amorphous HfO2 with 6.7 OH per nm², reaction C5H13O3Si* + H2O → C5H14O3Si + OH* at a full inhibitor layer of trimethoxy(propyl)silane (bound by Si(nPr)(OMe)3 + H* → SiC5H13O2* + CH4O; 2.5 per nm²), 1.19 nm² cell; r2SCAN+rVV10 (remark: one patch of a glass that a learned potential made); H-O distance at the transition state (a bond that the reaction forms): 1.15 Å; O-Hf distance at the transition state (a bond that the reaction forms): 2.21 Å; O-H distance at the transition state (a bond that the reaction breaks): 1.22 Å; O-Hf distance at the transition state (a bond that the reaction breaks, shorter of two): 2.71 Å; O-Hf distance at the transition state (a bond that the reaction breaks, longer of two): 2.84 Å; lower bound on the transition state's imaginary frequency: 97 cm-1
amorphous SiO2 with 4.1 OH/nm², reaction OH* + nPrCOOH → C4H7O2* + H2O (nPrCOOH = butanoic acid), 1.45 nm² cell; r2SCAN+rVV10 (remark: one patch of a glass that a learned potential made; the slab has a lower form); H-O distance at the transition state (a bond that the reaction forms): 1.24 Å; Si-O distance at the transition state (a bond that the reaction forms): 1.83 Å; O-H distance at the transition state (a bond that the reaction breaks): 1.15 Å; Si-O distance at the transition state (a bond that the reaction breaks): 1.78 Å; lower bound on the transition state's imaginary frequency: 165 cm-1; zero-point correction to the transition-state energy (relative to the separated reactants): -0.03 eV
amorphous Al2O3 with 7.2 OH/nm², reaction nPrCOOH → C4H7O2* + H* (by O-H scission; nPrCOOH = butanoic acid), 1.11 nm² cell; r2SCAN+rVV10 (remark: one patch of a glass that a learned potential made; the slab has a lower form); H-O distance at the transition state (a bond that the reaction forms): 1.14 Å; O-Al distance at the transition state (a bond that the reaction forms): 1.87 Å; O-H distance at the transition state (a bond that the reaction breaks): 1.33 Å; lower bound on the transition state's imaginary frequency: 210 cm-1
a-Si3N4 with 4.3 NH2/nm² and 4.3 NH/nm², reaction N-H* + SiPh(OMe)3 → N-SiPh(OMe)2* + MeOH (SiPh(OMe)3 = trimethoxy(phenyl)silane), 1.16 nm² cell; r2SCAN+rVV10 (remark: one patch of a glass that a learned potential made; the slab has a lower form); H-O distance at the transition state (a bond that the reaction forms): 1.26 Å; Si-N distance at the transition state (a bond that the reaction forms): 1.80 Å; N-H distance at the transition state (a bond that the reaction breaks): 1.24 Å; Si-O distance at the transition state (a bond that the reaction breaks): 2.07 Å; lower bound on the transition state's imaginary frequency: 1090 cm-1; zero-point correction to the transition-state energy (relative to the separated reactants): -0.09 eV
amorphous TiO2 with 4.1 OH per nm², reaction C5H13O3Si* + H2 → C5H14O3Si + H* at a full inhibitor layer of trimethoxy(propyl)silane (bound by Si(nPr)(OMe)3 + H* → SiC5H13O2* + CH4O; 2.0 per nm²), 1.46 nm² cell; r2SCAN+rVV10 (remark: one patch of a glass that a learned potential made); H-O distance at the transition state (a bond that the reaction forms): 1.02 Å; H-Ti distance at the transition state (a bond that the reaction forms): 1.77 Å; H-H distance at the transition state (a bond that the reaction breaks): 1.30 Å; O-Ti distance at the transition state (a bond that the reaction breaks, shorter of two): 2.26 Å; O-Ti distance at the transition state (a bond that the reaction breaks, longer of two): 2.68 Å; lower bound on the transition state's imaginary frequency: 38 cm-1
TiN(111) terminated by a full O overlayer where the next N plane would sit, with one H per three O, reaction RuCp2 → C10H9Ru* + H* (by C-H scission; RuCp2 = bis(cyclopentadienyl)ruthenium), 0.93 nm² cell; r2SCAN+rVV10 (remark: a structure isn't fully relaxed); H-O distance at the transition state (a bond that the reaction forms): 2.11 Å; C-O distance at the transition state (a bond that the reaction forms): 1.38 Å; C-H distance at the transition state (a bond that the reaction breaks): 1.37 Å; lower bound on the transition state's imaginary frequency: 614 cm-1
Ru(0001) with O adatoms occupying 25% of the hcp hollow sites in a (2×2) array, reaction H2 → H* + H* (with one H going to the surface's O), 1.01 nm² cell; r2SCAN+rVV10; H-O distance at the transition state (a bond that the reaction forms): 1.28 Å; H-H distance at the transition state (a bond that the reaction breaks): 1.10 Å; lower bound on the transition state's imaginary frequency: 1509 cm-1